First-principles data

Q: What does vdW-DF2 give for H2O on the bare copper (110) surface (coverage 0.93 × 10¹⁴ cm⁻², molecular state)?
A: The shortest bond from adsorbate O to surface Cu is 2.29 Å.